Q: What does r2SCAN give for N at a vacancy trap on the Ti sublattice of Ti2AlC [#194] (remark: not checked against measurements; the lone vacancy reconstructs, with one Al atom moved from its own site to a site of Ti)?
A: The log10 of the vacancies per host atom needed to trap half of the N (100 °C) is -3.5, the log10 of the vacancies per host atom needed to trap half of the N (400 °C) is -2.5 and the log10 of the vacancies per host atom needed to trap half of the N (800 °C) is -2.0.

Q: What does PBEsol on rescaled r2SCAN geometries give for N trapped at a vacancy of Mo in MoP [P-6m2] (remark: not checked against measurements)?
A: The log10 of the vacancies per host atom needed to trap half of the N (100 °C) is -17.8, the log10 of the vacancies per host atom needed to trap half of the N (400 °C) is -10.1 and the log10 of the vacancies per host atom needed to trap half of the N (800 °C) is -6.6.